Calculated properties

1. α-cristobalite SiO2(101) surface with 2.4 trimethylsiloxy groups/nm² and 2.4 OH/nm², etch step (*O)Si(CH3)3 + HF(g) + H2O(g) → (*O)SiF(CH3)2 + CH4(g) + H2O(g) (HF replacing CH3, with H2O as the proton's relay), simulation cell with a 1.63 nm² cross-section parallel to the surface: ωB97M-V//r2SCAN+rVV10 with a CCSD(T) cluster correction (remark: not checked against measurements) co-adsorption energy of both molecules before reaction (negative if bound) -1.30 eV, reaction energy (from the separated reactants to the separated products) -1.90 eV, reaction energy (from the separated reactants to the adsorbed products, before desorption) -2.33 eV, desorption energy of both gaseous products 0.44 eV